Computed values

According to PBEsol, ordered ZnS0.5Se0.5 (P3m1) ((0001) in-plane biaxial strain of -4.5%, no out-of-plane cell relaxation) has a mean nearest-neighbour (NN) spacing of 2.291 Å, a shortest S nearest-neighbour distance of 2.255 Å and a maximum first-shell bond length around sulfur of 2.278 Å. At the PBEsol level, Cs2AgSbBr6 (Fm-3m) (using the Cs2AgSbCl6 cell parameters) shows a mean nearest-neighbour (NN) spacing of 2.837 Å and a Br-site bond length averaged over the 2 nearest neighbours of 2.643 Å. At the PBEsol level, an atomically thin sheet of WMo2S4TeSe (both in-plane lattice constants changed by -1.5%) shows a mean nearest-neighbour (NN) spacing of 2.427 Å, a distance between the outermost atomic planes of 3.740 Å, a shortest Mo nearest-neighbour distance of 2.368 Å and a maximum first-shell bond length around molybdenum of 2.699 Å. According to LDA, the barium iron sulfide BaFe2S3 (Cmcm) (using the BaFe2Se3 cell parameters) has a mean nearest-neighbour (NN) spacing of 2.344 Å and an avg. 1NN shell distance (S site) of 2.146 Å. At the PBE level, beta-Si3N4 (P63/m) (+2% [1-100] uniaxial strain, lateral dimensions fixed) shows a mean nearest-neighbour (NN) spacing of 1.755 Å, a shortest Si nearest-neighbour distance of 1.754 Å and a maximum first-shell bond length around silicon of 1.766 Å. According to PBEsol, the Ni-Au-In-Sn compound Ni2Au2In3Sn3 (P3m1) ((10-10) in-plane biaxial strain of +1.6%, no out-of-plane cell relaxation) has a mean nearest-neighbour (NN) spacing of 2.653 Å, a shortest Au nearest-neighbour distance of 2.629 Å and a maximum first-shell bond length around gold of 3.087 Å. At the PBE level, Mn3Fe2Ni5 (P4/mmm) (+1.5% biaxial strain in the (001) plane, other dimensions held) shows a mean nearest-neighbour (NN) spacing of 2.525 Å, a shortest Ni nearest-neighbour distance of 2.476 Å and a maximum first-shell bond length around nickel of 3.021 Å. At the PBEsol level, ordered In0.4Al0.6N (R-3m) (using the In2Sc3N5 cell parameters) shows a mean nearest-neighbour (NN) spacing of 2.247 Å and an Al-site bond length averaged over the 6 nearest neighbours of 2.210 Å. At the PBEsol level, an atomically thin sheet of zirconium tungsten selenide ZrWSe4 shows a mean nearest-neighbour (NN) spacing of 2.577 Å, a distance between the outermost atomic planes of 3.364 Å, an a of 3.481 Å, a b-axis lattice constant of 6.021 Å and a W-site bond length averaged over the 6 nearest neighbours of 2.563 Å. At the r²SCAN level, ZrGeSi2O8 (P3m1) (using the TiGeSi2O8 cell parameters) shows a mean nearest-neighbour (NN) spacing of 1.641 Å and a Zr-site bond length averaged over the 4 nearest neighbours of 1.877 Å. At the PBE+D3(BJ) level, Hf3Sn2Se6Te4 (P3m1) (using the Hf3Ti2Se6Te4 cell parameters) shows a mean nearest-neighbour (NN) spacing of 2.738 Å and a Sn-site bond length averaged over the 6 nearest neighbours of 2.846 Å. At the PBEsol level, CoAl (Pm-3m) (on the lattice of RuAl) shows a mean nearest-neighbour (NN) spacing of 2.577 Å and a Co-site bond length averaged over the 8 nearest neighbours of 2.577 Å. According to PBE, the scandium oxide Sc2O3 (Ia-3) (using the In2O3 cell parameters) has a mean nearest-neighbour (NN) spacing of 2.199 Å and a Sc-site bond length averaged over the 6 nearest neighbours of 2.212 Å. At the r²SCAN level, Hf2TaNbC4 (C2/m) (+3.38% shear strain between [010] and [100]) shows a mean nearest-neighbour (NN) spacing of 2.233 Å, a shortest Ta nearest-neighbour distance of 2.215 Å and a maximum first-shell bond length around tantalum of 2.272 Å. According to PBEsol, the Fe-Pt-Ni compound Fe2Pt3Ni3 (P4mm) ((001) in-plane biaxial strain of +2%, no out-of-plane cell relaxation) has a mean nearest-neighbour (NN) spacing of 2.548 Å, a shortest Ni nearest-neighbour distance of 2.487 Å and a maximum first-shell bond length around nickel of 2.701 Å. At the PBE+D3(BJ) level, Sn2S2SeTe (P3m1) (shear strain of +3.38% between the [11-20] and [1-100] directions) shows a mean nearest-neighbour (NN) spacing of 2.677 Å, a shortest Te nearest-neighbour distance of 2.918 Å and a maximum first-shell bond length around tellurium of 2.928 Å. At the PBE level, the scandium tantalum germanide ScTaGe4 (F222) (+1.6% [100] uniaxial strain, lateral dimensions fixed) shows a mean nearest-neighbour (NN) spacing of 2.709 Å, a shortest Sc nearest-neighbour distance of 2.717 Å and a maximum first-shell bond length around scandium of 2.988 Å. According to PBE, the cadmium mercury zinc sulfide Cd2HgZn2S5 (Cm) (+1% [010] uniaxial strain, lateral dimensions fixed) has a mean nearest-neighbour (NN) spacing of 2.449 Å, a shortest Zn nearest-neighbour distance of 2.358 Å and a maximum first-shell bond length around zinc of 2.413 Å. At the PBEsol level, the barium calcium zirconium oxide BaCaZr2O6 (P4/mmm) (using the BaSrZr2O6 cell parameters) shows a mean nearest-neighbour (NN) spacing of 2.251 Å and a Ca-site bond length averaged over the 12 nearest neighbours of 2.927 Å. According to PBE, Mg2Zn2SeTe3 (Pmm2) (shear strain of +3.6% between the [001] and [010] directions) has a mean nearest-neighbour (NN) spacing of 2.627 Å, a shortest Se nearest-neighbour distance of 2.576 Å and a maximum first-shell bond length around selenium of 2.607 Å. According to PBEsol, the lanthanum yttrium lutetium oxide La4YLuO9 (Cm) ((100) in-plane biaxial strain of +1%, no out-of-plane cell relaxation) has a mean nearest-neighbour (NN) spacing of 2.301 Å, a shortest Y nearest-neighbour distance of 2.213 Å and a maximum first-shell bond length around yttrium of 2.257 Å. At the PBEsol level, ordered Mg0.5Zn0.5O (Cm) ((001) in-plane biaxial strain of -3%, no out-of-plane cell relaxation) shows a mean nearest-neighbour (NN) spacing of 1.929 Å, a shortest O nearest-neighbour distance of 1.919 Å and a maximum first-shell bond length around oxygen of 1.952 Å. At the PBE level, GaAlPSb (I212121) (shear strain of +5.4% between the [100] and [001] directions) shows a mean nearest-neighbour (NN) spacing of 2.474 Å, a shortest P nearest-neighbour distance of 2.419 Å and a maximum first-shell bond length around phosphorus of 2.481 Å. At the PBE level, the Li-Ca-Mg compound LiCa2Mg (Fm-3m) ((001) in-plane biaxial strain of -1.5%, no out-of-plane cell relaxation) shows a mean nearest-neighbour (NN) spacing of 3.409 Å, a shortest Li nearest-neighbour distance of 3.409 Å and a maximum first-shell bond length around lithium of 3.409 Å. According to PBE, NbZrO4 (P-4m2) (-1.5% biaxial strain in the (110) plane, other dimensions held) has a mean nearest-neighbour (NN) spacing of 2.057 Å, a shortest O nearest-neighbour distance of 2.043 Å and a maximum first-shell bond length around oxygen of 2.072 Å. At the PBEsol level, the neodymium iron scandium oxide Nd2FeScO6 (P4/mmm) (using the La2FeScO6 cell parameters) shows a mean nearest-neighbour (NN) spacing of 2.075 Å and a Nd-site bond length averaged over the 12 nearest neighbours of 2.770 Å. At the PBE level, ordered InP0.25As0.75 (Cmm2) ((100) in-plane biaxial strain of +3.6%, no out-of-plane cell relaxation) shows a mean nearest-neighbour (NN) spacing of 2.687 Å, a shortest As nearest-neighbour distance of 2.714 Å and a maximum first-shell bond length around arsenic of 2.756 Å. According to PBE, the hafnium oxide Hf8O13 (R-3) ((10-10) in-plane biaxial strain of +1.6%, no out-of-plane cell relaxation) has a mean nearest-neighbour (NN) spacing of 2.108 Å, a shortest Hf nearest-neighbour distance of 2.014 Å and a maximum first-shell bond length around hafnium of 2.250 Å. At the PBEsol level, the barium strontium titanium oxide BaSrTi2O6 (Pm) ((100) in-plane biaxial strain of +2.4%, no out-of-plane cell relaxation) shows a mean nearest-neighbour (NN) spacing of 2.069 Å, a shortest Sr nearest-neighbour distance of 2.659 Å and a maximum first-shell bond length around strontium of 2.909 Å. According to PBE, the europium zinc aluminum phosphide EuZnAlP2 (P21/m) (+2.25% [010] uniaxial strain, lateral dimensions fixed) has a mean nearest-neighbour (NN) spacing of 2.535 Å, a shortest Zn nearest-neighbour distance of 2.479 Å and a maximum first-shell bond length around zinc of 2.570 Å. At the PBEsol level, α-quartz SiO2 (P3121) (-3% biaxial strain in the (0001) plane, other dimensions held) shows a mean nearest-neighbour (NN) spacing of 1.619 Å, a shortest O nearest-neighbour distance of 1.619 Å and a maximum first-shell bond length around oxygen of 1.625 Å. At the PBEsol level, the lead silicide Pb3Si5 (Amm2) (using the Sn3Si5 cell parameters) shows a mean nearest-neighbour (NN) spacing of 2.441 Å and a Pb-site bond length averaged over the 4 nearest neighbours of 2.681 Å.